Computed values

[r2SCAN+D4] ordered GaP0.8Sb0.2 (I-4), constrained to the In5P4Sb lattice (remark: doubtful: the gap is so narrow that the bands may be crossed or inverted): theoretical E_gap = 0.09 eV